Sn<sub>3</sub>Zr<sub>5</sub>O (10-10) (space group P6<sub>3</sub>/mcm), slab: large by RPBE → energy of hydrogen adsorption with the revised Perdew–Burke–Ernzerhof (RPBE) functional -0.967 eV